{"compound": "amorphous HfO₂ with 6.7 OH per 100 Å² of surface", "system": "reaction [C5H7O2]* + Ru(tmm)(CO)3 → [C5H7O2]Ru(tmm)(CO)2* + CO (Ru(tmm)(CO)3 = tricarbonyl(trimethylenemethane)ruthenium) at a full inhibitor layer of acetylacetone (enol) (bound by Hacac + OH* → C5H7O2* + H2O; 3.3 per nm²), less one molecule per cell,, 1.19 nm² cell, gas at 10 Pa", "method": "transition-state theory on rev-vdW-DF2//r2SCAN+rVV10", "remark": "not checked against measurements; an unconfirmed saddle; one patch of a glass that a learned potential made; with estimated vibrations", "log10 of the net rate per site in s⁻¹, ignoring competing reactions (150 °C)": -23.6, "log10 of the net rate per site in s⁻¹, ignoring competing reactions (250 °C)": -19.2, "log10 of the net rate per site in s⁻¹, ignoring competing reactions (350 °C)": -16.2}
{"compound": "gaseous GaH3(C2H4)", "system": "name: (ethylene)trihydridogallium", "method": "CCSD(T)//ωB97X-D3(BJ)", "remark": "not checked against measurements", "vertical ionization energy [eV]": 10.54, "adiabatic ionization energy (the cation is rearranged) [eV]": 8.08, "adiabatic electron affinity [eV]": 0.49, "anion vertical detachment energy [eV]": 1.79}
{"compound": "β-phase Si₃N₄ (0001) surface with areal densities of 6.0 NH₂/nm² and 6.0 NH/nm²", "system": "band of the antisymmetric N-H stretch of weakly hydrogen-bonded NH2 bonded to Si (2 modes per cell) at the reacting site before the step N-H* + SiMe2(NMe2)2 → N-SiMe(NMe2)2* + CH4, 1.5 nm² cell", "method": "r2SCAN+rVV10", "remark": "such values missed their lab check in r2SCAN+rVV10", "harmonic wavenumber (intensity-weighted mean) [cm-1]": 3601, "harmonic wavenumber with D in place of H [cm-1]": 2654}
{"compound": "polar orthorhombic (Pca21) Hf0.5Zr0.5O2 with Gd on 6.25% of the cation sites, Ga on 6.25% of the cation sites and compensating vacancies on 3.12% of the O sites", "system": "stress-free, one quasi-random Hf14Zr14Gd2Ga2O62 cell, uniform polarization reversal with oxygen crossing the cation planes, through Pbcm", "method": "HSE06 on r2SCAN+rVV10 geometries", "remark": "includes an atom's hop to another site; 4f levels left out", "calculated band gap (at the transition state) [eV]": 5.15}